{"formula": "AgSeS2O8", "sg": "C2/m", "case": "(1 0 -1) slab, O-terminated, with 2 O beneath", "xc": "r2SCAN+rVV10", "calculated surface band gap [eV]": 0.60}
{"formula": "B6P", "sg": "R-3m", "case": "(10-11) surface, ending in P over B", "xc": "r²SCAN", "calculated surface band gap [eV]": 1.46}
{"formula": "zircon-type TaBO4", "case": "(1 1 0) slab, terminated by 2 O, with TaB beneath", "xc": "r²SCAN", "calculated surface band gap [eV]": 3.83}
{"formula": "Lu6Ge4O17", "sg": "P2/c", "case": "(1 0 -1) slab, terminated by O (out of LuO3), with O, Ge, Lu, 2 O, LuO2 (out of LuO3) and LuO beneath", "xc": "r²SCAN", "calculated surface band gap [eV]": 3.76}
{"formula": "AgVP2O7", "sg": "P2_1/c", "case": "(0 0 1) slab, terminated by 2 O, with P2O, 2 O and O beneath", "xc": "r2SCAN+U", "calculated surface band gap [eV]": 1.17}
{"formula": "CdCN2", "sg": "R-3m", "case": "(10-14) slab, N-terminated, with CdC beneath", "xc": "r²SCAN", "calculated surface band gap [eV]": 2.35}
{"formula": "CaSnTeO6", "sg": "P-31c", "case": "(10-10) surface, ending in Sn (out of SnTe) over 2 O, 2 O, Te (out of SnTe) and 2 O", "xc": "r²SCAN", "calculated surface band gap [eV]": 0.23}
{"formula": "double perovskite La2ZnIrO6", "case": "(0 1 0) slab, terminated by 2 O, with La beneath", "xc": "r²SCAN", "calculated surface band gap [eV]": 0.17}
{"formula": "Ba2ZnSb2", "sg": "Ibam", "case": "(1 3 0) slab, Ba-terminated, with Sb and BaSb beneath", "xc": "r2SCAN+rVV10", "calculated surface band gap [eV]": 0.56}
{"formula": "Sr2GeSe2S2", "sg": "Ama2", "case": "(1 0 0) slab, terminated by half a plane of Sr, with Se beneath", "xc": "r2SCAN+rVV10", "calculated surface band gap [eV]": 2.42}
{"formula": "alpha-SrCN2", "case": "(0 1 1) slab, N-terminated, with SrC beneath", "xc": "r²SCAN", "calculated surface band gap [eV]": 3.68}
{"formula": "alpha-PbO2-type MgF2", "case": "(1 1 0) slab, F-terminated, with Mg beneath", "xc": "r²SCAN", "calculated surface band gap [eV]": 7.42}